Calculated properties

[r2SCAN+rVV10] Si(100)-(2×1) passivated with one Cl per dimer atom (two per dimer), etch step (*Si)2(*SiCl)GeCl + HCl(g) → (*Si)2GeCl2 + *SiHCl (HCl breaking the Ge-Si dimer bond; Ge in place of the reacting Si atom), cell area 1.18 nm²: Ge-Cl distance at the transition state (a bond that the reaction forms) = 2.61 Å, Si-H distance at the transition state (a bond that the reaction forms) = 1.84 Å, Cl-H distance at the transition state (a bond that the reaction breaks) = 1.52 Å, Ge-Si distance at the transition state (a bond that the reaction breaks) = 2.94 Å, lower bound on the transition state's imaginary frequency = 853 cm-1
[rev-vdW-DF2//r2SCAN+rVV10] H-terminated Ge(001)-(2×1) except at the reaction site, reaction SiHCl3(g) → SiCl3* + H* (dissociative adsorption) at the two atoms of one dimer (bare Ge and bare Ge), surface supercell of 2.56 nm² (remark: r2SCAN+rVV10 missed its lab check on barriers): activation barrier (from the adsorbed state) = 0.62 eV, transition-state energy (relative to the separated reactants) = 0.25 eV, reverse barrier = 1.76 eV, overall barrier (largest rise from any state to a later one) = 0.62 eV
[r2SCAN+rVV10//rev-vdW-DF2] AlH₃ adsorbed on θ-CuAl₂(001) with Al termination (remark: the same calculation in rev-vdW-DF2 missed its lab check): adsorption energy (negative if bound) = -2.23 eV, formation energy (against Al(s) and H2(g)) = -0.68 eV
[rev-vdW-DF2] SiH₂Cl₂ coadsorbed with a pre-existing acetylacetonate adlayer (1.9 acac per nm²) on a Ni/Si-terminated NiSi(111) slab, 1.54 nm² cell, acac: acetylacetonate: shortest bond from adsorbate Si to surface Ni = 2.35 Å, shortest bond from adsorbate Si to surface Si = 2.65 Å, shortest bond from adsorbate H to surface Ni = 1.53 Å, Cl-Si bond length within the adsorbate = 2.12 Å, longest Si-H bond length within the adsorbate = 1.79 Å
[DFT-HSE06] InGaZnO₄ [P2/m], vanadium substituting for gallium, ordered cation arrangement, most stable geometry at each charge q (remark: the supercell may bias an open shell's anisotropy; not checked against measurements): change in formation energy at a hydrostatic volume change of -1.5% (charge +1, Fermi level at the valence band top) = 43 meV, change in formation energy at a hydrostatic volume change of +1.5% (charge +1, Fermi level at the valence band top) = -40 meV, change in formation energy at -2% biaxial strain in the (001) plane (charge +1, Fermi level at the valence band top) = -141 meV, change in formation energy at +2% biaxial strain in the (001) plane (charge +1, Fermi level at the valence band top) = 146 meV, change in formation energy at -1% strain under uniaxial stress along [100] (charge +1, Fermi level at the valence band top) = -14 meV, change in formation energy at +1% strain under uniaxial stress along [100] (charge +1, Fermi level at the valence band top) = 12 meV
[HSE06 at r2SCAN's lattice] β-Si₃N₄ [P6₃/m], C_Si center, charge 0, Cs symmetry, local vibrational mode: the 3rd highest of 3, in a phonon gap (remark: its lab check passed, but had no case like this; may lie within the host's longitudinal optical band): harmonic wavenumber = 801 cm-1
[DFT (LDA)] polar Pca2₁ HfO₂ containing B on 12.5% of cation sites together with compensating O-site vacancies on 3.12% of O sites, stress-free, one Hf₂₈B₄O₆₂ SQS, monodomain, 1 = long axis, 3 = polarization direction with fluorite as the nonpolar reference (remark: not checked against measurements): piezoelectric constant e33 = -0.85 C/m², piezoelectric constant e31 = -0.94 C/m², piezoelectric constant e32 = -0.69 C/m², piezoelectric constant e15 = -0.18 C/m², piezoelectric constant e24 = 0.35 C/m²
[PBEsol on HSE06 geometries] α-Al2O3 [R-3c], vacancy of O, charge -1, spin 1/2, about C1 symmetry, nucleus: O with 4 Al at 1.82 to 1.97 Å, 1.89 Å from the atom with the most spin (remark: this charge is never the stable one): isotropic ¹⁷O hyperfine coupling a = -60.6 MHz, axial ¹⁷O hyperfine coupling b (A∥ = a + 2b) = -4.85 MHz, quadrupole coupling eQVzz/h of ¹⁷O = 2.16 MHz, net spin on the atom (in its Voronoi cell) = 0.044 electrons
[r2SCAN-D4//ωB97X-D3(BJ)] gas-phase dissociative ionization e⁻ + NHiPr → iPr + NH⁺ + 2 e⁻, parent molecule: isopropylaminyl radical (remark: not checked against measurements; a ground state's spin is unsure): thermochemical threshold energy at 0 K = 16.78 eV
[DFT-r2SCAN] silicon at the coincidence-lattice interface of copper (111) with the nitrogen-terminated (0001) face of WC-type TaN, 0.66 nm² of interface per solute atom, surface cell ratio 4:3, relative rotation 30°, residual TaN strain -0.6% / -0.6% (remark: not checked against measurements; an idealized interface, with no sites tried inside the TaN; the fracture surfaces are metastable): free-surface segregation energy from a substitutional site in bulk Cu (negative if bound) (solute on the Cu fracture surface) = -0.44 eV
[RPBE + Boltzmann transport] YNi₄B [P6/mmm] (remark: the same calculation in r2SCAN missed its lab check): electron mean free path at 295 K, as ρλ over the phonon-limited resistivity (along a) = 8.83 nm, electron mean free path at 295 K, as ρλ over the phonon-limited resistivity (along c) = 9.73 nm, current-weighted electron mean free path at 295 K (along a) = 10.1 nm, current-weighted electron mean free path at 295 K (along c) = 10.5 nm
[r2SCAN+rVV10] acetylacetone (enol) adsorbed on Ru(0001), with a quarter layer of O in hcp hollows (2×2), molecularly adsorbed at 0.99 per nm²: shortest bond from adsorbate O to surface Ru = 2.17 Å, shortest hydrogen bond (O-H···O, from the adsorbate's H to the acceptor) = 2.07 Å, largest change in O-H bond length on adsorption = -0.052 Å, largest change in C-O bond length on adsorption = 0.015 Å, largest change in C-C bond length on adsorption = -0.013 Å
[DD-PBE0 on r2SCAN geometries] interstitial Bi atom in amorphous hydrogenated silicon carbonitride, a-SiCN:H, containing 39 at.% H, charge 0 e, most stable site in each amorphous cell, cell-averaged (remark: not checked against measurements; the glass is a bond-switching model; the glass settled further in some cells): solution energy (against a free Bi atom) = -0.50 eV
[ωB97M-V//PBE0-D3(BJ)] the gas-phase reaction TiCl3(NHEt) → TiCl3(NH2) + C2H4 (remark: not checked against measurements): reaction enthalpy at 298 K = 81.7 kJ/mol, Gibbs energy of reaction at 298 K and 1 bar = 33 kJ/mol, Gibbs energy of reaction at 500 K and 1 bar = -3 kJ/mol, Gibbs energy of reaction at 700 K and 1 bar = -38 kJ/mol
[DFT-HSE06] w-Zn₀.₆₇Mg₀.₃₃O with 12.5% Al and 6.25% compensating vacancies on the cation sublattice, fully relaxed, single Zn₂₃Mg₁₆Al₆O₄₈ SQS (remark: not checked against measurements): lattice constant a = 3.237 Å, lattice constant c = 5.116 Å
[DD-RSH-CAM] hexagonal GaN, Si_N center (remark: this method missed its lab check on levels): zero phonon line (hole capture at charge -1) = 2.14 eV, relaxation energy (hole capture at charge -1) = 0.51 eV, mean phonon energy (hole capture at charge -1) = 64 meV, lower bound on the Huang Rhys factor (hole capture at charge -1) = 7.9, classical barrier to nonradiative capture (hole capture at charge -1) = 1.31 eV, emission peak if radiative (hole capture at charge -1) = 1.63 eV
[scalar-relativistic PBE0] neutral Mg atom interacting with a neutral Tl atom in vacuum, lowest state found, referenced to the free atoms (remark: not checked against measurements; lacks spin-orbit coupling, which matters here): interaction energy (2.6 Å apart) = -0.175 eV, interaction energy (2.8 Å apart) = -0.360 eV
[transition-state theory on r2SCAN+rVV10] bare W(110), bis(tert-butylimido)bis(dimethylamido)molybdenum adsorbed on a full inhibitor layer of 3-hexyne (bound by hexyne → C6H9* + ½ H2; 3.4 per nm²), less one molecule per cell,, 1.48 nm² cell, gas at 10 Pa (remark: not checked against measurements; with estimated vibrations): log10 of the equilibrium fractional coverage by the intact molecule, ignoring reactions (250 °C) = -7.7
[ωB97X-D3(BJ)] exit-channel complex of the gas-phase WCl₆ + Al(C₂H₅)₃ → W(C₂H₅)Cl₅ + Al(C₂H₅)₂Cl ligand exchange, multiplicity: singlet: entropy at 298 K and 1 bar relative to the separated reactants = -174.0 J/(mol K), W-C distance (additional bond between the two reactants) = 2.81 Å, W-C Mayer bond order (additional bond between the two reactants) = 0.13, Cl-Al distance (additional bond between the two reactants) = 2.44 Å, Cl-Al Mayer bond order (additional bond between the two reactants) = 0.43, total Hirshfeld charge on the first reactant's atoms = -0.01 e
[transition-state theory with Eckart tunneling on PW6B95-D3(BJ)//ωB97X-D3(BJ)] the gas-phase reaction HfCl4 + cyclo[NHSiH2NHSiH2] → Hf(cyclo[NSiH2NHSiH2])Cl3 + HCl, second reactant: a molecular model of a silazane ring of two Si; surface modeled: silicon nitride (remark: not checked against measurements; a structure keeps a stray imaginary mode): log10 of the rate constant in cm³ molecule⁻¹ s⁻¹ (100 °C, high-pressure limit) = -21.1, log10 of the rate constant in cm³ molecule⁻¹ s⁻¹ (200 °C, high-pressure limit) = -19.7, log10 of the rate constant in cm³ molecule⁻¹ s⁻¹ (300 °C, high-pressure limit) = -18.8, log10 of the rate constant in cm³ molecule⁻¹ s⁻¹ (400 °C, high-pressure limit) = -18.1
[r2SCAN with HSE06 band edges] HfZrO₄ [P1̄], C_Zr center, ordered phase of the alloy (remark: a charge may not be stable; such peaks were too low in GaN): emission peak if radiative (hole capture at charge -1) = 2.18 eV
[optB88-vdW//rev-vdW-DF2] cyclo[C(CH)CHCHCHCH]* + * → cyclo[C(C)CHCHCHCH]* + H* over Ir(111) (remark: not checked against measurements): reaction energy (each species adsorbed separately) = 0.08 eV
[binary-encounter-Bethe (BEB) theory on Hartree-Fock orbitals with an ωB97M-V threshold] gaseous Fe(CO)2, name: dicarbonyliron (remark: not checked against measurements; Hartree-Fock's electronic state may differ from DFT's): total electron-impact ionization cross section at 50 eV = 7.65 Å², total electron-impact ionization cross section at 70 eV = 8.44 Å², total electron-impact ionization cross section at 100 eV = 8.62 Å², total electron-impact ionization cross section at 200 eV = 7.49 Å², total electron-impact ionization cross section at 500 eV = 4.81 Å², total electron-impact ionization cross section at 1000 eV = 3.04 Å²
[PBEsol on r2SCAN geometries] TaC [Fm3̄m], copper diffusion by exchange with a vacancy, occupying the Ta lattice site, associated with a missing Ta atom (remark: the same calculation in r2SCAN missed its lab check): activation energy of diffusion at a fixed vacancy concentration = 4.40 eV